Computed values

Task: estimate the DFT-r2SCAN result for rutile SnO2.
Answer: CBM effective mass 0.21 m0
Experiment gives it an electron mass of 0.3 m_e (density-of-states).